Mo5W2 (I4/mmm, no. 139); SevenNet-l3i5 (machine-learned potential) (remark: without LO-TO splitting); highest zone-center phonon 186 cm⁻¹